r2SCAN+rVV10 predicts that a parallel-stacked BN bilayer with the top-layer anions directly above the bottom-layer cations (at 4 GPa vertical pressure, sites listed from the bottom up, capitals for anions) (remark: not checked against measurements) has a spacing of the atomic planes bounding the van der Waals gap of 3.049 Å, a potential step ΔV (upper minus lower vacuum) of 210.9 mV, a rigid-layer shear (C) mode frequency of 51.8 cm^-1, an interlayer breathing mode of rigid layers of 134.3 cm^-1, an avg. ESP at upper-layer atoms minus avg. ESP at lower-layer atoms of 205.4 mV and an areal density of electrons transferred from the bottom to the top layer of -5.99 ×10¹² cm⁻².
optB86b-vdW gives a bilayer of α-In2Se3 (fourfold side down) on α-In2Se3 (fourfold side up) in AcBbA BaAcB stacking (stacking written from the bottom layer up, anion sites capitalized) (remark: not checked against measurements; sensitive to the choice of valence shells) a spacing of the atomic planes bounding the van der Waals gap of 3.089 Å.